PBE0-D3(BJ)//ωB97X-D3(BJ) run on gas-phase ion-pair formation e⁻ + AlMe(NCO) → Al(NCO)⁺ + CH3⁻ + e⁻ (remark: not checked against measurements) finished: Eth (thermochemical, 0 K) = 10.72 eV
r2SCAN-D4//ωB97X-D3(BJ) run on dipolar dissociation (DD) channel e⁻ + C₂F₅Br → F⁻ + [CF₃CFBr]⁺ + e⁻ (gas phase), parent molecule: bromopentafluoroethane (remark: not checked against measurements) finished: Eth (thermochemical, 0 K) = 10.36 eV
B2GP-PLYP-D3(BJ)//ωB97X-D3(BJ) run on the gas-phase ion-pair formation e⁻ + RhHCl → RhCl⁺ + H⁻ + e⁻ (remark: not checked against measurements) finished: Eth (thermochemical, 0 K) = 10.99 eV
r2SCAN-D4//ωB97X-D3(BJ) run on the gas-phase ion-pair formation e⁻ + i-C3F7OCH3 → CH3OCFCF3⁺ + CF3⁻ + e⁻, parent molecule: heptafluoroisopropyl methyl ether (remark: not checked against measurements) finished: Eth (thermochemical, 0 K) = 9.46 eV
r2SCAN-D4//ωB97X-D3(BJ) run on the gas-phase ion-pair formation e⁻ + Nb(OEt)5 → Nb(OEt)4⁺ + OEt⁻ + e⁻ (remark: not checked against measurements) finished: Eth (thermochemical, 0 K) = 7.01 eV
ωB97M-V//ωB97X-D3(BJ) run on gas-phase DI channel e⁻ + ReO₂F → 2e⁻ + ReOF⁺ + O (remark: not checked against measurements) finished: Eth (thermochemical, 0 K) = 15.99 eV
CCSD(T)//ωB97X-D3(BJ) run on dissociative attachment process e + SnBrI₂ → I⁻ + SnBrI in the gas phase (remark: not checked against measurements) finished: Eth (thermochemical, 0 K) = -2.07 eV
PBE0-D3(BJ)//ωB97X-D3(BJ) run on gas-phase dissociative electron attachment e⁻ + AlCl2(Me-amd) → AlCl2⁻ + Me-amd, Me-amd: N,N'-dimethylacetamidinato (remark: not checked against measurements) finished: Eth (thermochemical, 0 K) = 2.92 eV
PBE0-D3(BJ)//ωB97X-D3(BJ) run on the gas-phase ion-pair formation e⁻ + Ge(iPr)Cl3 → Ge(iPr)Cl2⁺ + Cl⁻ + e⁻ (remark: not checked against measurements) finished: Eth (thermochemical, 0 K) = 7.87 eV
ωB97M-V//ωB97X-D3(BJ) run on gas-phase dissociative electron attachment e⁻ + MgCl(NHMe) → MgCl + NHMe⁻ (remark: not checked against measurements) finished: Eth (thermochemical, 0 K) = 2.79 eV
B2GP-PLYP-D3(BJ)//ωB97X-D3(BJ) run on reaction SeF₂(g) + e⁻ → SeF⁻(g) + F(g) (remark: not checked against measurements) finished: Eth (thermochemical, 0 K) = 1.29 eV
B2GP-PLYP-D3(BJ)//ωB97X-D3(BJ) run on gas-phase electron-impact dissociative ionization e + Ru(CO)₄(N₂) → Ru(CO)₃(N₂)⁺ + CO + 2e (remark: not checked against measurements) finished: Eth (thermochemical, 0 K) = 8.89 eV
r2SCAN-D4//ωB97X-D3(BJ) run on dissociative attachment process e + C₂F₅Br → F⁻ + CF₃CFBr in the gas phase, parent molecule: bromopentafluoroethane (remark: not checked against measurements) finished: Eth (thermochemical, 0 K) = 1.52 eV
CCSD(T)//ωB97X-D3(BJ) run on the gas-phase dissociative ionization e⁻ + AlMe2(NMe3) → AlMe(NMe3)⁺ + CH3 + 2 e⁻ (remark: not checked against measurements) finished: Eth (thermochemical, 0 K) = 8.33 eV
CCSD(T)//ωB97X-D3(BJ) run on electron-induced dipolar dissociation of gaseous WH₃ into H⁻ and rearranged WH₂⁺ (remark: not checked against measurements) finished: Eth (thermochemical, 0 K) = 10.34 eV
PBE0-D3(BJ)//ωB97X-D3(BJ) run on the gas-phase dissociative ionization e⁻ + Ni(CO)2(PMe3) → Ni(CO)(PMe3) + CO⁺ + 2 e⁻ (remark: not checked against measurements) finished: Eth (thermochemical, 0 K) = 15.56 eV
CCSD(T)//ωB97X-D3(BJ) run on ionizing electron–SbCl₃(NH₃) collision producing SbCl₃ + NH₃⁺ + 2e in the gas phase (remark: not checked against measurements) finished: Eth (thermochemical, 0 K) = 10.51 eV
PBE0-D3(BJ)//ωB97X-D3(BJ) run on reaction SiHF₂I(g) + e⁻ → SiHFI⁻(g) + F(g) (remark: not checked against measurements) finished: Eth (thermochemical, 0 K) = 4.13 eV
PBE0-D3(BJ)//ωB97X-D3(BJ) run on gas-phase dissociative ionization e⁻ + GaMe2(CF3) → GaMe(CF3) + CH3⁺ + 2 e⁻ (remark: not checked against measurements) finished: Eth (thermochemical, 0 K) = 13.16 eV
PBE0-D3(BJ)//ωB97X-D3(BJ) run on reaction PbH₄(g) + e⁻ → PbH₃⁻(g) + H(g) (remark: not checked against measurements) finished: Eth (thermochemical, 0 K) = 0.61 eV
B2GP-PLYP-D3(BJ)//ωB97X-D3(BJ) run on gas-phase dissociative ionization e⁻ + HfCl(NMe2) → HfCl⁺ + NMe2 + 2 e⁻ (remark: not checked against measurements; the spin-orbit correction may lower a closed shell slightly too much) finished: Eth (thermochemical, 0 K) = 11.22 eV
B2GP-PLYP-D3(BJ)//ωB97X-D3(BJ) run on the gas-phase dissociative electron attachment e⁻ + MoO2(NEt2) → MoO(NEt2)⁻ + O (remark: not checked against measurements; spin-contaminated) finished: Eth (thermochemical, 0 K) = 6.16 eV
ωB97M-V//ωB97X-D3(BJ) run on gas-phase dissociative electron attachment e⁻ + TiCl3(OSiMe3) → TiCl3 + OSiMe3⁻ (remark: not checked against measurements) finished: Eth (thermochemical, 0 K) = 1.72 eV
r2SCAN-D4//ωB97X-D3(BJ) run on gas-phase dissociative ionization e⁻ + Ge(allyl)Me3 → Ge(allyl)Me2⁺ + CH3 + 2 e⁻ (remark: not checked against measurements) finished: Eth (thermochemical, 0 K) = 9.23 eV